Computed values

- Zr2AgAl3 (R-3m, rhombohedral): EAM (force field) (remark: without LO-TO splitting) highest zone-center phonon frequency 382 cm-1
- Hf3Ge3N8 (R-3m, rhombohedral), -1.5% biaxial strain in the (11-20) plane: WC calculated band gap 1.22 eV